[r2SCAN] Hf2TaPbB4 (Immm): theoretical density = 12.16 g/cm3, cohesion energy = 6.81 eV/atom, density of states at the Fermi level = 0.171 per eV per atom
[HSE06] Cs2BiInS4 (#13): calculated band gap Eg = 2.60 eV
[r2SCAN] CaGe38TcTe8Se32 (#1): G-modulus = 11 GPa, Young's modulus E = 29 GPa
[HSE06] La2LuMgSi2O9F (P1): calculated band gap Eg = 6.52 eV
[HSE06] Cs2Rb3Na2Ag8V5O20 (#121): calculated band gap Eg = 2.97 eV
[HSE06] K16B8O21 (#1): calculated band gap Eg = 5.28 eV
[r2SCAN+rVV10] Cs2Ba14Ti2O17 (#129) (remark: the magnetic order is undecided): magnetization M = 0.00 μ_B/atom
[r2SCAN+U+rVV10] (010)-oriented NaCuO2 surface (#59): E_surf = 0.34 J/m^2
[r2SCAN] Nb2C (#166): cell volume per atom = 14.2 Å^3/atom
[derived from the study of a defect (r2SCAN, against HSE06's band edges), and from the study of self-trapping (r2SCAN, with the carrier's self-interaction removed)] BaTa2O6 (#55): hole-to-proton replacement energy = -1.58 eV
[HSE06] Ca2Mg3ZnAs2P2 (Pm): calculated Eg^dir = 1.78 eV
[r2SCAN+rVV10] Sn (#96): enthalpy of formation = 0.06 eV/atom; vs experimental value: Sn (grey, Fd-3m): formation enthalpy = -2.1 kJ/mol (relative to white Sn)
[r2SCAN+rVV10, without spin-orbit coupling, over all directions] RbAcS2 (#166): effective mass of electrons = 0.59 m0
[r2SCAN+rVV10] Co2GeSe (#26) (remark: the magnetic order is undecided): magnetization M = 0.02 μ_B/atom
[r2SCAN+rVV10] Sc7Zr2N6 (#162), neutral nitrogen vacancy defect: vacancy-induced Δμ_tot = 0.76 μB
[r2SCAN] Ni2GaSi3 (#115): theoretical density = 5.64 g/cm3, decomposition energy ΔEd (compound minus competing phases) = -19 meV per atom, cohesion energy = 4.73 eV/atom, density of states at the Fermi level = 0.17 per eV per atom